First-principles data

Pt₂PdMg₈ [#71]
functional: r²SCAN
real part of the dielectric constant at a wavelength of 633 nm: -13
ε_2 at 633 nm: 8.2